* LaFeSi (P4/nmm, no. 129), -4.5% [001] uniaxial strain, lateral dimensions fixed: SevenNet-0 (machine-learned potential) softest optical mode frequency at q = 0 (negative if unstable) 70.58 cm-1
* TaWMo₂ (P2/m, no. 10): PET-OMAD-S (machine-learned potential) (remark: without LO-TO splitting) highest phonon wavenumber at q = 0 (without LO–TO splitting) 238 cm-1
* BaSnZr₂O₆ (Amm2, no. 38): WC theoretical bandgap 3.09 eV
* La2YTaO7 (Cmmm), at 7.5 GPa: PBEsol d_max from Y to its first coordination shell 2.520 Å, relative change in volume ΔV/V0 -4.830 %
* InAlAs2 (Pmn21): PBE cell volume per atom 26.6 Å³ per atom
* Ca3Ag3P2As (P-6): PBEsol (remark: doubtful) arithmetic mean of the Voigt and Reuss shear moduli 48.78 GPa, E_VRH 121.2 GPa, elastic modulus C11 140.1 GPa, elastic modulus C12 45.77 GPa, elastic modulus C13 48.51 GPa, elastic modulus C33 139.7 GPa
* lead zirconate titanate 50/50 (Amm2, no. 38): PBE (remark: doubtful) electron effective mass m* 0.30 m0
* ScCu₃In₂O₆ (C2/m, no. 12), (001) plane strained biaxially by +1.6%: PBEsol (remark: doubtful) directionally averaged hole effective mass (harmonic mean) 2.558 m0